Computed values

Q: What does EAM (force field) give for a (101̄0) slab of CoPt intermetallic in P3̄m1, #164 (4.6 Å film)?
A: The surface energy is 2.2 J/m^2.

Q: What does DFT-LDA give for a (010) slab of SrPt₂SnAs (strontium platinum tin arsenide) in P2₁/m, #11 (8.9 Å film) (remark: doubtful: it includes the strain energy of another functional's geometry)?
A: The surface energy is 1.0 J/m^2.

Task: estimate the DFT (r2SCAN) result for the (11-20) surface of Sc2PBi in R-3m (5.7 Å film).
Answer: surface energy 1.3 J/m^2

Task: estimate the DFT (PBEsol) result for a (110) slab of MgZr₂Pt intermetallic in P4mm, #99 (7.0 Å film).
Answer: surface energy 1.6 J/m^2